Computed values

## Mo2Cr3O12 (space group Pbcn, no. 60), (001) surface
r2SCAN meta-GGA results
specific surface energy: 0.74 J/m²